With BEEF-vdW, we obtain for the (10-10) surface of Mg3PtGa3Ge2 (space group P-62m) (5.8 Å film) a work function of 4.3 eV.
With rev-vdW-DF2, we obtain for the (100) surface of Pt4Pd4Bi (space group I4/mmm, no. 139) (4.2 Å slab) a work function of 5.0 eV.
Calculations on the (10-10) surface of MnIr3Al2 (space group P-3m1, no. 164) (14.7 Å slab) with DFT-PBEsol yield a work function of 4.8 eV.
With r²SCAN+D4, we obtain for the (101) surface of AuCuIn4 (space group P4/mmm, no. 123) (14.8 Å slab) a work function of 4.1 eV.
Calculations on the (101) surface of CoAuSn4 (space group P4/mmm, no. 123) (7.4 Å slab) with DFT-HSE06 (remark: doubtful) yield a work function of 4.4 eV.
With HISS, we obtain for a (100)-cut slab of YPd2Au8 (ca. 7 Å thick, in the ordered crystal's own setting, outermost Au sites occupied by Li) a work function of 3.9 eV.
With DFT-PBEsol, we obtain for the (110) surface of MgHfPt2Bi2 (space group I-42d, no. 122) (6.8 Å slab) a work function of 4.3 eV.
Calculations on the (10-10) surface of YNi4Ga2Al (space group R-3m, no. 166) (5.8 Å slab) with HISS yield a work function of 4.1 eV.
Calculations on the (11-20) surface of Zr2GaN (space group R3m) (8.1 Å film) with DFT-HSE06 yield a work function of 2.9 eV.
With DFT-r2SCAN, we obtain for the (110) surface of Ni8Cu (space group I4/mmm) (20.8 Å film) a work function of 4.9 eV.
With DFT-HSE06, we obtain for the (101) surface of Mn5ZnGa4 (space group P4/mmm, no. 123) (7.9 Å slab) a work function of 4.0 eV.
Calculations on a (110)-cut slab of HfPt2Au (thickness of about 12 Å, with substitution of the outermost Au by Ag) with mBEEF yield a work function of 4.7 eV.
With DFT-PBEsol, we obtain for the (100) surface of HfZrAg (space group P4/nmm, no. 129) (7.7 Å slab) a work function of 3.5 eV.
With DFT-PBEsol, we obtain for the (010) surface of VW2GeSi5 (space group Fmm2, no. 42) (20.4 Å slab) a work function of 4.4 eV.
Calculations on the (101) surface of Ba5CaMg4 (space group P4/mmm) (4.2 Å film) with BEEF-vdW yield a work function of 2.7 eV.
Calculations on the (001) surface of RuNbO4 (space group P-421m, no. 113) (11.5 Å slab) with DFT-r2SCAN yield a work function of 4.7 eV.